Within HSE, monoclinic K2BaSrI6 (C2/m) (remark: doubtful: it includes the strain energy of another functional's geometry) is found to have an energy relative to the composition-weighted average of KSrI3 and KBaI3 in their Cmcm forms of 0.236 meV per atom.